{"compound": "clean W(110) surface after addition of 3.5 H/nm²", "system": "recoil ejection of WH from the surface, kick along the outward normal to the group WH as a whole with ligands that it shared with its neighbours, which has 10 W-W and 2 H-W bonds to the surface and whose W lies 1.06 Å below the highest atom, 0.85 nm² cell at 0 K, one trajectory after a recoil of 10.88 eV, the departing fragment being the kicked atoms with any ligands that hung on them, less any that have broken away", "method": "r2SCAN molecular dynamics", "peak force opposing the fragment's departure [eV/Å]": 4.09, "Δz of the departing fragment at the maximum restoring force [angstrom]": 1.76}